Calculated properties

DFT (PBE) gives MgSiO3 in R3c (+1.5% uniaxial strain along [0001]) an energy relative to the unstrained cell of 1.805 meV/atom and a uniaxial stress, positive in tension of 4.857 GPa.

r2SCAN meta-GGA gives SrCeO₃ (strontium cerate) in P3m1 ((0001) in-plane biaxial strain of +2.4%) an energy relative to the unstrained cell of 11.79 meV/atom and a mean in-plane stress, positive in tension of 5.157 GPa.

PET-OMAD-S (machine-learned potential) gives Co₂ZrSi₂ in I4/mmm (shear strain of +1.5% between the [100] and [001] directions) an energy relative to the unstrained cell of 1.066 meV/atom and a shear stress of 1.714 GPa.

DFT (PBEsol) gives HgZnAl6 in P4/mmm (-1.2% biaxial strain in the (110) plane) (remark: doubtful) an energy relative to the unstrained cell of 2.556 meV/atom.

DFT (PBE) gives cubic BaZrO3 in Pm-3m (-1.5% biaxial strain in the (001) plane) an energy relative to the unstrained cell of 7.643 meV/atom and a mean in-plane stress, positive in tension of -5.310 GPa.

PET-OMat-S (machine-learned potential) predicts that Ir₆Pt in R-3m (uniaxial strain ε = +0.5% along [0001]) has an energy relative to the unstrained cell of 0.536 meV/atom and a uniaxial stress, positive in tension of 2.390 GPa.

SevenNet-l3i5 (machine-learned potential) gives NaLiMn₂S₄ in Pmm2 ((001) in-plane biaxial strain of -0.5%) (remark: not the ground state) an energy relative to the unstrained cell of 0.252 meV/atom and a mean in-plane stress, positive in tension of -0.452 GPa.

rigid-ion Morse (force field) gives Ruddlesden-Popper strontium orthostannate in I4/mmm (+1.6% (110) biaxial strain, out-of-plane dimension fixed) an energy relative to the unstrained cell of 5.969 meV/atom and a mean in-plane stress, positive in tension of 3.809 GPa.

r2SCAN meta-GGA predicts that Sc₂InAl₃N₆ in Cm ((001) in-plane biaxial strain of -4.5%) has an energy relative to the unstrained cell of 57.05 meV/atom and a mean in-plane stress, positive in tension of -17.93 GPa.

SCAN predicts that α-germanium telluride in R3m (uniaxial strain ε = +1.5% along [11-20]) has an energy relative to the unstrained cell of 1.418 meV/atom and a uniaxial stress, positive in tension of 1.155 GPa.

DFT (PBEsol) gives Li₂TaNbO₆ in I4mm ((001) in-plane biaxial strain of +0.75%) an energy relative to the unstrained cell of 1.243 meV/atom and a mean in-plane stress, positive in tension of 2.179 GPa.

PET-OMat-S (machine-learned potential) predicts that Ga3PAsSb in P3m1 (+1.5% biaxial strain in the (0001) plane, other dimensions held) has an energy relative to the unstrained cell of 4.778 meV/atom and a mean in-plane stress, positive in tension of 1.948 GPa.

SevenNet-l3i5 (machine-learned potential) predicts that ordered NiGe₀.₂₅Si₀.₇₅ in Pm ((010) in-plane biaxial strain of +2.4%) has an energy relative to the unstrained cell of 4.095 meV/atom and a mean in-plane stress, positive in tension of 2.090 GPa.

PET-OMat-S (machine-learned potential) gives ordered Hf₀.₂₅Ti₀.₇₅N in Cmmm (+3% (100) biaxial strain, out-of-plane dimension fixed) an energy relative to the unstrained cell of 32.50 meV/atom and a mean in-plane stress, positive in tension of 16.16 GPa.

SCAN predicts that ordered Mg₀.₇₅Zn₀.₂₅O in Pm-3m ((001) in-plane biaxial strain of -0.8%) has an energy relative to the unstrained cell of 1.403 meV/atom and a mean in-plane stress, positive in tension of -2.813 GPa.

CHGNet 0.3.0 (machine-learned potential) gives Ru₇Rh₃ in P-6m2 (shear strain of +4.5% between the [1-100] and [0001] directions) an energy relative to the unstrained cell of 3.298 meV/atom and a shear stress of 1.728 GPa.

SevenNet-l3i5+D3(BJ) (machine-learned potential) gives Hf₃S₄Se₂ in P-3m1 (shear strain of +0.75% between the [0001] and [1-100] directions) an energy relative to the unstrained cell of 0.060 meV/atom and a shear stress of 0.114 GPa.

RPBE gives SrTiO₃ (strontium titanate) in Imma (uniaxial strain ε = -1% along [100]) an energy relative to the unstrained cell of 1.092 meV/atom and a uniaxial stress, positive in tension of -2.783 GPa.

PET-OMAD-S (machine-learned potential) gives ordered GaP₀.₄As₀.₆ in Imm2 (under uniaxial strain of +2% in the [010] direction, other dimensions fixed) an energy relative to the unstrained cell of 3.427 meV/atom and a uniaxial stress, positive in tension of 2.512 GPa.

SevenNet-l3i5 (machine-learned potential) predicts that Al₆PAs₃Sb₂ in P3m1 ((10-10) in-plane biaxial strain of +1.6%) has an energy relative to the unstrained cell of 4.176 meV/atom and a mean in-plane stress, positive in tension of 1.643 GPa.

PET-MAD-S 1.6 (machine-learned potential) gives IrPt₃Si₄ in Pm (+2.4% (010) biaxial strain, out-of-plane dimension fixed) an energy relative to the unstrained cell of 20.81 meV/atom and a mean in-plane stress, positive in tension of 8.951 GPa.

PET-OMat-S (machine-learned potential) gives Fe₄Pt₃Pd in Cmmm ((010) in-plane biaxial strain of +1%) an energy relative to the unstrained cell of 3.279 meV/atom and a mean in-plane stress, positive in tension of 3.701 GPa.

PET-MAD-S 1.6 (machine-learned potential) gives InGaNAs in P3m1 ((0001) in-plane biaxial strain of +0.8%) an energy relative to the unstrained cell of 0.688 meV/atom and a mean in-plane stress, positive in tension of 0.732 GPa.

SevenNet-0 (machine-learned potential) predicts that Ga₄P₂AsSb in Amm2 (under uniaxial strain of +3% in the [100] direction, other dimensions fixed) has an energy relative to the unstrained cell of 6.083 meV/atom and a uniaxial stress, positive in tension of 2.700 GPa.

PET-OMat-S (machine-learned potential) gives Mg₂PdZn in P4/mmm (uniaxial strain ε = -2% along [110]) an energy relative to the unstrained cell of 1.517 meV/atom and a uniaxial stress, positive in tension of -1.381 GPa.

r2SCAN meta-GGA gives CuInGeSe₄ in I-4 ((001) in-plane biaxial strain of +1%) an energy relative to the unstrained cell of 0.513 meV/atom and a mean in-plane stress, positive in tension of 0.365 GPa.

PET-OMat-S+D3(BJ) (machine-learned potential) predicts that a sheet of TaIrTe4 (+0.5% biaxial strain in its plane) has an energy relative to the unstrained cell of 0.511 meV/atom and a mean in-plane stress, positive in tension of 0.415 N/m.

CHGNet 0.3.0+D3(BJ) (machine-learned potential) gives ordered Mo₀.₇₅W₀.₂₅S₂ in Pmm2 ((010) in-plane biaxial strain of +0.8%) an energy relative to the unstrained cell of 1.645 meV/atom and a mean in-plane stress, positive in tension of 1.977 GPa.

DFT (PBEsol) predicts that Sr₂HfTiO₆ in Fm-3m ((001) in-plane biaxial strain of -1%) has an energy relative to the unstrained cell of 3.448 meV/atom and a mean in-plane stress, positive in tension of -4.206 GPa.

PET-OMAD-S (machine-learned potential) gives WTiO₄ in Cmmm ((001) in-plane biaxial strain of -0.75%) an energy relative to the unstrained cell of 1.563 meV/atom and a mean in-plane stress, positive in tension of -3.048 GPa.

PET-OMat-S (machine-learned potential) gives GeSi₂O₆ in C2 (uniaxial strain ε = +1.2% along [100]) an energy relative to the unstrained cell of 0.437 meV/atom and a uniaxial stress, positive in tension of 0.845 GPa.

PET-OMAD-S (machine-learned potential) predicts that Cd₃SeTe₂ in C2 ((001) in-plane biaxial strain of +1.5%) has an energy relative to the unstrained cell of 2.197 meV/atom and a mean in-plane stress, positive in tension of 0.796 GPa.